Calculated properties

crystal & system & theory & result \\
\hline
pyridine adsorbed on bare TiN(111), ending in Ti & molecular adsorbate, areal density 1.08 nm⁻² & rev-vdW-DF2 & shortest bond from adsorbate N to surface Ti 2.12 Å \\
HN(CH3)2 adsorbed on the (131) surface of C54-phase TiSi2 with mixed Si/Ti termination (lattice parameters a < b < c) & - & rev-vdW-DF2 & shortest N–Ti bond length between adsorbate and surface 2.24 Å; C–N bond length in the adsorbate 1.48 Å \\